1. Si (elemental silicon), complex formed by Au on a lattice site and N on a lattice site, charge 0, spin 1, about C3v symmetry, nucleus: Si with 4 Si at 2.34 to 2.36 Å, 3.84 Å from the atom with the most spin, mean of 6 alike: DD-PBE0 on HSE06 geometries (remark: the ground state is unsure; the isotropic part lacks core polarization) isotropic ²⁹Si hyperfine coupling a -7.80 MHz, axial ²⁹Si hyperfine coupling b (A∥ = a + 2b) -2.11 MHz
2. quartz (silicon dioxide) (space group P3221), complex formed by N at the O position and N at the O position, charge -1, spin 1/2, about C1 symmetry, nucleus: Si with 2 N at 1.64 to 1.67 Å and 2 O at 1.65 Å, 1.67 Å from the atom with the most spin: HSE06 (remark: HSE06, which gave the structure, may spread the hole too far; the isotropic part lacks core polarization) isotropic ²⁹Si hyperfine coupling a 45.6 MHz, axial ²⁹Si hyperfine coupling b (A∥ = a + 2b) 1.20 MHz